[rVV10] MoOCl3 (space group C2, #5), neutral missing O atom (VO), vs. pure elements, 30 atoms/cell: E_f = 3.69 eV
[HSE06 hybrid DFT] InAlB2P4 (space group Pmm2, #25), neutral In antisite on the Al site (InAl), vs. pure elements, 32 atoms/cell (remark: doubtful: it includes the strain energy of another functional's geometry): E_f = 1.35 eV
[PET-OMAD-S (machine-learned potential)] Rh3Pt5 (space group C2, #5), neutral missing Pt atom (VPt) (next to 6 Pt and 6 Rh), 32-site supercell, μ_Pt at the Pt-rich limit: E_f = 1.47 eV
[HSE06 hybrid DFT] InAl4P2As3 (space group I-4m2, #119), neutral Al antisite on the As site (AlAs) (next to 4 Al), vs. pure elements, 30 atoms/cell (remark: doubtful: it includes the strain energy of another functional's geometry): E_f = 4.32 eV